Calculated properties

HfSnS2Se2 (#10) by DFT (LDA) => D(E) averaged from about 0.2 eV below to about 0.2 eV above EF 0.214 states/eV per atom, Hill shear modulus 22.55 GPa, E_Hill 58.40 GPa, Poisson's ratio νH in the Hill approximation 0.295
In4Al2P3As3 (#156) by hybrid DFT (HSE06) => ΔEf -0.43 eV per atom
LaIrSbO6 (#162) by hybrid DFT (HSE06) => maximum site-projected spin moment 0.607 μ_B
VRu3 (#221) by DFT (r2SCAN) => D(E) averaged from about 0.2 eV below to about 0.2 eV above EF 1.087 states/eV per atom, mean magnitude of the group velocity on the Fermi surface 4.688 10⁵ m/s